Simulation summary

[r²SCAN] tetragonal YFeNiSi₂ in I4̄m2: mean Y Bader volume = 14.5 Å3, mean Fe Bader volume = 13.7 Å3, mean Ni Bader volume = 14.2 Å3, mean Si Bader volume = 16.5 Å3
[r2SCAN+rVV10] RuSe2 in C2/m: mean Ru Bader volume = 14.3 Å3, mean Se Bader volume = 22.8 Å3
[r²SCAN] half-Heusler MnPtSn: mean Mn Bader volume = 13.3 Å3, mean Pt Bader volume = 25.5 Å3, mean Sn Bader volume = 21.0 Å3
[r²SCAN] rhombohedral Na₄CrIr₃S₈ in R3̄m: mean Na Bader volume = 9.0 Å3, mean Cr Bader volume = 10.1 Å3, mean Ir Bader volume = 16.2 Å3, mean S Bader volume = 23.8 Å3
[r2SCAN+U] beta-dinickel diphosphate: mean Ni Bader volume = 9.5 Å3, mean P Bader volume = 2.6 Å3, mean O Bader volume = 13.1 Å3
[r2SCAN+rVV10] triclinic C₁₆H₂₆Cu₂N₄O₁₂ in P1̄: mean N Bader volume = 13.2 Å3, mean H Bader volume = 4.7 Å3, mean Cu Bader volume = 9.2 Å3, mean C Bader volume = 8.6 Å3, mean O Bader volume = 16.5 Å3
[r2SCAN+rVV10] monoclinic C₈H₄BrN₂OTl in P2₁/c: mean Tl Bader volume = 30.3 Å3, mean C Bader volume = 10.1 Å3, mean O Bader volume = 13.2 Å3, mean N Bader volume = 17.6 Å3, mean H Bader volume = 6.1 Å3, mean Br Bader volume = 34.1 Å3
[r²SCAN] tetragonal La₂Rh₃PdGa₄ in P4̄m2: mean La Bader volume = 21.4 Å3, mean Rh Bader volume = 21.9 Å3, mean Pd Bader volume = 20.0 Å3, mean Ga Bader volume = 15.3 Å3
[r2SCAN+rVV10] triclinic C₂₂H₂₄O₁₆Pr₂ in P1̄: mean Pr Bader volume = 16.4 Å3, mean H Bader volume = 5.2 Å3, mean C Bader volume = 9.0 Å3, mean O Bader volume = 16.3 Å3
[r²SCAN] tetragonal La₂Pd₄AgP₃ in P4̄m2: mean La Bader volume = 20.9 Å3, mean Pd Bader volume = 18.0 Å3, mean Ag Bader volume = 17.5 Å3, mean P Bader volume = 18.2 Å3
[r²SCAN] tetragonal PuTc₂Ge₂C in P4/mmm: mean Pu Bader volume = 20.0 Å3, mean Tc Bader volume = 14.9 Å3, mean Ge Bader volume = 17.0 Å3, mean C Bader volume = 9.9 Å3
[r²SCAN] tetragonal YRh₂PdB in P4/mmm: mean Y Bader volume = 13.6 Å3, mean Rh Bader volume = 18.1 Å3, mean Pd Bader volume = 17.6 Å3, mean B Bader volume = 6.7 Å3
[r2SCAN+U] monoclinic Ba₂Ni(PO₄)₂ in P2₁/c: mean Ba Bader volume = 24.9 Å3, mean Ni Bader volume = 9.2 Å3, mean P Bader volume = 2.8 Å3, mean O Bader volume = 15.5 Å3
[r²SCAN] orthorhombic Ca₂NiCu in Amm2: mean Ca Bader volume = 15.9 Å3, mean Ni Bader volume = 29.7 Å3, mean Cu Bader volume = 28.6 Å3
[r²SCAN] cubic Sr₂HfTiO₆ in Fm3̄m: mean Sr Bader volume = 16.4 Å3, mean Hf Bader volume = 9.5 Å3, mean Ti Bader volume = 6.6 Å3, mean O Bader volume = 13.4 Å3
[r2SCAN+rVV10] K12O3SI4 in Im-3m: mean K Bader volume = 23.0 Å3, mean O Bader volume = 22.7 Å3, mean S Bader volume = 40.0 Å3, mean I Bader volume = 63.0 Å3